Formula  Space group  System  Theory  Remark  Result
m-hafnium dioxide  -  O-Sn pair (O_{i}–Sn_{Hf}), charge +1, spin 1/2, about C1 symmetry  DD-PBE0 on HSE06 geometries  -  total hafnium spin population -0.02 electrons; total oxygen spin population 1.02 electrons; total tin spin population 0.00 electrons
HfZrO4  Pc  Ta on Hf's site, polar orthorhombic phase, Hf and Zr in alternate (001) planes, charge 0, spin 1/2, about C1 symmetry  r²SCAN on HSE06 geometries  -  total hafnium spin population 0.02 electrons; total oxygen spin population 0.23 electrons; total tantalum spin population 0.65 electrons; total zirconium spin population 0.10 electrons
HfSiO4  I41/amd  Sb on Hf's site, charge -2, spin 1/2, about D2d symmetry  DD-PBE0 on HSE06 geometries  this charge is never the stable one  total hafnium spin population 0.06 electrons; total oxygen spin population 0.44 electrons; total antimony spin population 0.48 electrons; total silicon spin population 0.02 electrons